Simulation summary

- silanol-terminated alpha-quartz SiO2(0001) (9.7 OH nm⁻², all geminal), ordered monolayer of the aminosilane C10H16F9NSi (O-H* + R-SiMe2(NMe2) → O-SiMe2R* + HNMe2, R = 1H,1H,2H,2H-perfluorohexyl), coverage 1.95 molecules nm⁻², 2 per surface cell: rev-vdW-DF2 (remark: not checked against measurements) SAM formation energy per molecule vs the unfunctionalized surface and gas-phase precursor (negative if exothermic) -0.86 eV, areal reaction energy ΔE/A (uncoated surface and gas as reference, ΔE < 0 favorable) -1.7 eV/nm²
- InP in P6_3mc, B4 structure, tensile axis ∥ [10-10], uniaxial stress state: r²SCAN lateral strain in the [-12-10] direction at 15% elongation -3.5 %, lateral strain in the [-12-10] direction at 17.5% elongation -3.7 %, lateral strain in the [-12-10] direction at 18.4% elongation -3.8 %, lateral strain in the [-12-10] direction at 20% elongation -3.8 %, lateral strain in the [-12-10] direction at 22.5% elongation -3.4 %
- the reaction Si3H8* → SiH3SiH2* + SiH3* on Si-terminated MnP-type RhSi(011) (axes b < a < c) precovered with 4.4 PF3 per nm², 1.58 nm² cell: optB88-vdW//rev-vdW-DF2 (remark: the same calculation in rev-vdW-DF2 missed its lab check on clean surfaces' barriers; an adsorbed state may be short-lived; only an estimate, as no saddle converged) reverse activation barrier from the separately adsorbed products 1.00 eV
- the reactant complex of the gas-phase protolysis NbCl5 + CH3C(O)OH → Nb(CH3C(O)O)Cl4 + HCl, singlet: ωB97X-D3(BJ) Nb-Cl bond length (bond that breaks during the reaction) 2.40 Å, Mayer bond order (MBO) of the Nb–Cl bond cleaved during the reaction 0.91, H-O bond length (bond that breaks during the reaction) 0.99 Å, Mayer bond order (MBO) of the H–O bond cleaved during the reaction 0.87, Nb–O separation for the bond created by the reaction 2.20 Å, Mayer bond order (MBO) of the Nb–O bond created during the reaction 0.35
- Si2H6 adsorbed on Si-terminated NiSi2(111) precovered with 9.5 Cl per nm², 1.15 nm² cell: rev-vdW-DF2 (remark: the surface itself rearranges) Bader net charge Q_ads 0.01 e, ΔΦ_ads 0.03 eV, highest harmonic wavenumber of the adsorbate 2171 cm^-1
- gaseous RhBr(CO)3, name: bromotricarbonylrhodium: G0W0@ωB97X-D3(BJ)//ωB97X-D3(BJ) (remark: not checked against measurements) IE of occupied level 1, numbered from the top with degenerate levels merged 9.1 eV, IE of occupied level 2, numbered from the top with degenerate levels merged 9.2 eV, IE of occupied level 3, numbered from the top with degenerate levels merged 9.4 eV, IE of occupied level 4, numbered from the top with degenerate levels merged 10.4 eV, IE of occupied level 5, numbered from the top with degenerate levels merged 10.8 eV, IE of occupied level 6, numbered from the top with degenerate levels merged 11.0 eV
- As diffusion in bulk fcc Rh: GGA-PBEsol (remark: the same calculation in r2SCAN missed its lab check) overall diffusion activation energy (migration plus any defect formation) 3.12 eV
- O vacancy near the interface between amorphous HfO2 and monolayer MoS2, HfO2 on top, a-HfO2 side, 1.6 Å from interface 2, site with 3 Hf nearest neighbors: r2SCAN+rVV10 (remark: one site in one model; shallow levels aren't counted; the defect moves or rebonds away from this site; a lower structure may be missing) charge state stable throughout the bandgap of single-layer MoS2 2 e
- amorphous gallium zinc oxide with an atomic Ga:Zn ratio of 1:5, Ga atom (with a share of the trapped electrons; neighbours O at 1.84, 1.86 and 1.95 Å; nearest metal Ga at 2.41 Å; 2.73 Å from the defect) at interstitial H (charge -1; as a hydroxyl; nearest metals Ga at 2.3 Å, Zn at 2.6 Å, Zn at 2.7 Å, Ga at 2.7 Å and Ga at 3.4 Å): r²SCAN (remark: not checked against measurements; a learned potential made the glass; metals trap two of the electrons, and in HSE06 such forms are almost never as stable as charge +1; without the cell's charged background, about 0.2 eV higher per unit of positive charge; with the core hole its sign may differ) Ga 1s XPS binding energy shift (initial-state approximation) referenced to the mean of all Ga sites in the defect-free film -0.29 eV, ΔEB(Ga 1s, initial state) with respect to the same site in the defect-free cell -0.04 eV
- amorphous In-Zn oxide (In:Zn = 5:1), O atom (bonded to 4 In; 3.42 Å from the defect) at an O vacancy holding one H (charge +1; as H on metal; the missing O was bonded to 3 In; nearest metals In at 2.0 Å, In at 2.3 Å, In at 2.3 Å, Zn at 3.0 Å and In at 3.4 Å): r²SCAN (remark: such values missed their lab check; a learned potential made the glass) ¹⁷O quadrupole coupling constant (C_Q) 2.05 MHz, electric-field-gradient (EFG) asymmetry η 0.34
- zircon-type ZrSiO4, Ni on the Si site: r2SCAN with HSE06 band edges (remark: less sure for a partly filled d or f shell; the carriers may be the host's own; a charge may not be stable; the host's gap may be too narrow; this method missed its lab check) (3-/2-) CTL above the VBM 6.04 eV, (3-/2-) CTL below the CBM 0.41 eV
- the aqueous cleavage of the Si-O bond of Si(OSiH3)3-OH (a cluster model of SiO2) by water (helped by F⁻), 3 further explicit waters, etchant at 1 mol/L, associative path: ωB97M-V/C-PCM//B3LYP-D4 (remark: this method missed its lab check) Gibbs free energy barrier at 25 °C (largest rise from the reactants or any preceding minimum) 68.0 kJ/mol, lg(k/s⁻¹) per bond from Eyring theory at 25 °C and c(etchant) = 1 mol/L 0.9
- a-InGaZnO (In:Ga:Zn = 5:1:6), In atom (bonded to 5 O; 3.73 Å from the defect) at an O vacancy holding one H (charge +1; as H on metal; the missing O was bonded to 2 In and 2 Zn; nearest metals Zn at 2.0 Å, In at 2.1 Å, In at 2.1 Å, Ga at 3.7 Å and Ga at 3.7 Å): r²SCAN (remark: such values missed their lab check, which had only other elements; a learned potential made the glass; includes a lasting rearrangement of the glass) indium-115 quadrupolar coupling C_Q -67 MHz, electric-field-gradient (EFG) asymmetry η 0.71
- V_O near the orthorhombic Hf0.5Zr0.5O2(100)/amorphous Al2O3 interface, 0.1 Å into the orthorhombic Hf0.5Zr0.5O2 from interface 2, total charge +1, reaction: H in the O vacancy → the vacancy + H on a nearby anion: HISS (remark: one path at one site in one model; the products have a lower arrangement; not checked against measurements) reverse activation energy 0.66 eV
- InGaZnO4 in a low-density amorphous state at 5.53 g/cm³, O atom (bonded to 2 In, 1 Ga and 1 Zn; 3.57 Å from the defect) at an O vacancy with one H 3.2 Å away (charge -1; as H on metal; the missing O was bonded to 3 In and 1 Ga; the metals nearest to the vacant site are Zn at 1.4 Å, In at 1.8 Å, In at 2.3 Å, Ga at 3.0 Å and Ga at 3.5 Å): LAK on r2SCAN geometries (remark: such values missed their lab check; a learned potential made the glass; metals trap two of the electrons, and in HSE06 such forms are almost never as stable as charge +1; includes a lasting rearrangement of the glass) ¹⁷O quadrupole coupling constant (C_Q) -1.66 MHz
- zinc-blende GaAs in F-43m, complex of S on the As site and Si on the Ga site, charge state 0, C_3v symmetry: r²SCAN ⟨d(S–Ga)⟩ (defect S, 3 neighbors, 64-site cell, 1 k-point) 2.350 Å, ⟨d(Si–As)⟩ (defect Si, 3 neighbors, 64-site cell, 1 k-point) 2.438 Å, total magnetic moment (spin contribution) 0 μ_B
- strontium and titanium co-doped zinc blende GaN, 4.17 at.% Sr and 4.17 at.% Ti on the cation sublattice, zero pressure, one Ga44Sr2Ti2N48 SQS: r2SCAN+rVV10 cell volume normalised by the number of cation sites 23.33 Å^3
- suspended 8-cation-layer-thick membrane cut parallel to the (100) plane of polar orthorhombic HfO2 (Pmn2_1), indices for (a, b, c) = (3.4, 5.1, 3.8) Å, 3 H2O(ads) per 39 Å² on each side: one-shot HSE06 on r2SCAN+rVV10 orbitals and geometries (remark: the same calculation in r2SCAN+rVV10 missed its lab check) E_surf (mean of both faces, relative to the crystal and free H2O at 0 K) -0.04 J/m2, ΔE per adsorbed H2O with respect to the clean film (negative when adsorption is favored) -1.497 eV
- O vacancy near the interface in Hf0.5Zr0.5O2/SiO2/Si(001), d = 0.1 Å into a-Hf0.5Zr0.5O2 from the first SiO2/Hf0.5Zr0.5O2 interface (interface 2): HISS (remark: one site in one model; shallow levels aren't counted; the defect moves or rebonds away from this site; includes a wider rearrangement of the stack; a lower state of another sort isn't counted; a lower structure may be missing) equilibrium trap charge state with EF at Ev of Si 2 e, stable charge state at the Si CBM 0.00 e
- gas-phase dissociative ionization e⁻ + Hf(SiH3)(NMe2)3 → Hf(NMe2)3⁺ + SiH3 + 2 e⁻: ωB97M-V//ωB97X-D3(BJ) (remark: not checked against measurements) minimum energy thermochemically required for the reaction at 0 K 8.43 eV
- amorphous Ga-Zn oxide (Ga:Zn = 1:2), O atom (neighbours Ga at 1.95 Å (which has 4 O), Ga at 1.95 Å (4 O), Ga at 1.97 Å (3 O), Zn at 2.20 Å (4 O); 2.59 Å from the defect) at an O vacancy (charge 0; the missing O was bonded to 2 Ga and 2 Zn; nearest metals Ga at 1.6 Å, Ga at 1.7 Å, Zn at 2.6 Å, Zn at 2.8 Å and Zn at 3.3 Å), 1 eV broadening, energy scale calibrated to ZnO's measured peak: r2SCAN with half a core hole (remark: not checked against measurements; a learned potential made the glass; includes a lasting rearrangement of the glass) O K-edge XAS cross section at the maximum of the sole peak 1.59 Mb
- Bi/Ag(100), single adatom at a close-packed step: transition-state theory on r2SCAN+rVV10 (remark: this method missed its lab check on barriers; the prefactor is assumed, and may be tenfold off) single-path rate of adatom descent at the step via atomic exchange at 25 °C 3000 s⁻¹, single-path rate of adatom descent at the step via atomic exchange at 100 °C 170000 s⁻¹, single-path rate of adatom descent at the step via atomic exchange at 250 °C 1.7e+07 s⁻¹, single-path rate of adatom descent at the step via atomic exchange at 400 °C 2.2e+08 s⁻¹
- bare β-Ga2O3 (010) surface, C atom (in C4H10Al; bonded to 3 H and C; 2.5 Å above the adsorbate-free surface's top heavy atom) of reacted AlEt3 (split into C4H10Al (on Ga and O) and C2H5 (on Ga)), adsorption density 0.73 nm⁻²: r2SCAN+rVV10 (remark: the surface is metastable, as it has a lower form; other products may be lower) shortest C–H bond length 1.09 Å, maximum bond distance r_max(C–H) 1.10 Å, carbon–carbon bond length 1.54 Å
- β-Si3N4, complex of Mg on the Si site and Si on the N site, N sublattice position coordinated by 3 Si atoms, mean separation 1.74 Å, total spin magnetization 0 μB (charge state +3), 1 μB (charge state +2): HSE (remark: it has rearranged away from the named sites; such energies were too low in their lab check) vertical optical emission energy, conduction band to defect, charge +3 before capture 2.24 eV, Franck-Condon photoionization energy for electron release from charge +2 4.32 eV, Eem^vert (h⁺ capture, initial q = +2) 1.45 eV, vertical photoionization energy for hole emission from charge state +3 3.53 eV
- WO3 in P21/c, Sr on W's site: DD-RSH-CAM (2+/4+) CTL above the VBM 1.69 eV, (2+/4+) CTL below the CBM 2.17 eV, (0/2+) CTL above the VBM 1.92 eV, (0/2+) CTL below the CBM 1.94 eV, (2-/0) CTL above the VBM 2.30 eV, (2-/0) CTL below the CBM 1.56 eV
- sulfur-doped GaP (F-43m) with a dopant concentration of 7.7×10²⁰ atoms/cm³ (3.12% of the phosphorus replaced), periodic dopants in charge state q = 0, undoped lattice parameters from r2SCAN, w/o SOC: r²SCAN (remark: not checked against measurements) valence-band shift ΔEv relative to the undoped crystal, aligned at the host cores -0.069 eV, Bloch spectral weight of the VB edge 98 %, VBM weight on S 1.4 %, change in CBM energy due to doping, with the host atom cores as reference -0.064 eV, band-unfolding weight of the CBM state 86 %, S character of the CBM 4.1 %
- antiferrodistortive SrTiO3, Cu on the Ti site, total magnetization (μB): 1 for q = +2, 0 for q = +1: r²SCAN (remark: depends on the cell's size; may include a distortion of the host itself; from an extrapolated curve; such values missed their lab check) Franck–Condon energy EFC in final charge state +2, from the ground-state geometry of initial charge state +1 0.73 eV, Huang–Rhys factor on the q = +2 potential energy surface, starting from the q = +1 structure 19
- (Ca, Zr) co-doped layered hexagonal AlN with 8.33% Ca and 8.33% Zr on the cation sites, layers held flat, epitaxially strained to the (0001) plane of the wurtzite phase at -3% biaxial strain, single Al40Ca4Zr4N48 SQS: r2SCAN+rVV10 effective CN of N 3.2, mean bond length around N 1.815 Å
- aqueous equilibrium [ScCl(H2O)5]²⁺ + Cl⁻ ⇌ [ScCl2(H2O)5]⁺: ωB97M-V/SMD//B3LYP-D4 with no outer waters (remark: this method missed its lab check; the method's mean absolute error on like measurements is 9.3 log units) binding constant expressed as log10 K at 25 °C 5.1, standard Gibbs free energy of reaction at 25 °C -28.9 kJ/mol
- amorphous indium zinc oxide with an atomic In:Zn ratio of 1:1, In atom (bonded to 6 O; 3.61 Å from the defect) at interstitial H (charge -1; as H on metal; nearest metals Zn at 1.6 Å, Zn at 1.7 Å, In at 3.3 Å, Zn at 3.5 Å and In at 3.6 Å): r²SCAN (remark: not checked against measurements; a learned potential made the glass; usually not the lowest form at this charge; without the cell's charged background, about 0.2 eV higher per unit of positive charge; with the core hole its sign may differ) In 1s XPS binding energy shift (initial-state approximation) referenced to the mean of all In sites in the defect-free film 0.00 eV, ΔEB(In 1s, initial state) with respect to the same site in the defect-free cell 0.11 eV
- Ga7AlAs8 in F-43m, Ir on the Al site, chemically ordered alloy: r²SCAN (remark: this charge state isn't settled) d_min(Ir–As), q = -1 2.37 Å, displacement of Ir from the lattice site in charge state -1 0.13 Å
- B1 MgO, complex of Ga on the Mg site and Ti on the Mg site, minimum-energy configuration at every charge state: r²SCAN (remark: the supercell may bias an open shell's anisotropy; not checked against measurements) minimum eigenvalue of the elastic dipole tensor P(q = +1), electron chemical potential at the VBM (positive for a defect that expands the host) 2.2 eV, elastic dipole tensor, middle principal component, q = +1, EF at VBM, positive if the defect expands the lattice 2.9 eV, largest principal value of the elastic dipole tensor in charge state +1 with the Fermi level at the VBM (positive for lattice expansion) 5.7 eV